LDA run on Ca4SnGeSe6 (C2/m, No. 12) (remark: doubtful) finished: mean electron effective mass = 0.14 m_e